Calculated properties

Q: What does r2SCAN+rVV10 give for an unsupported 3-cation-layer (101) slab cleaved from ferroelectric o-ZrO₂ (Pca21) (uncapped clean surfaces, c-axis polar, sides named for the polarization inherited from the bulk on cutting) (remark: not checked against measurements; the film left that phase as it relaxed, and what it became depends on the search)?
A: The ⟨q_Bader⟩ of cations in cation layer 1 (numbered from the surface that P points to) is 2.59 e, the ⟨q_Bader⟩ of cations in cation layer 2 (numbered from the surface that P points to) is 2.64 e and the ⟨q_Bader⟩ of cations in cation layer 3 (numbered from the surface that P points to) is 2.59 e.

Q: What does ωB97M-V//ωB97X-D3(BJ) give for the gas-phase reaction e + RuH₂(CO)₄ → RuH(CO)₄ + H⁺ + 2e (remark: not checked against measurements)?
A: The minimum energy thermochemically required for the reaction at 0 K is 16.58 eV.

Q: What does r2SCAN+rVV10 give for iPrOH adsorbed on bare Cu(111) (coverage 1.14 per nm², intact)?
A: The shortest O-Cu bond length between adsorbate and surface is 2.18 angstrom and the largest change in C-O bond length on adsorption is 0.026 angstrom.

Q: What does harmonic transition-state theory on r2SCAN+rVV10//rev-vdW-DF2 give for the reaction H2* → 2 H* on Ru(10-15) precovered with 5.9 C2H5 per nm² (1.35 nm² cell) (remark: the same calculation in rev-vdW-DF2 missed its lab check on clean surfaces' barriers; the layer rearranges into a lower form than its reference; it may split as it lands; the barrier may be too high, as the path starts above the reactants' lowest state; counts from the reactant's rearranged layer; the top may be too high, as its layer is in a higher form than the reactant's; the search may have missed a lower arrangement of the layer)?
A: The log10 of the forward rate coefficient in s⁻¹ at 200 °C is 6.7, the log10 of the forward rate coefficient in s⁻¹ at 300 °C is 7.8 and the log10 of the forward rate coefficient in s⁻¹ at 400 °C is 8.6.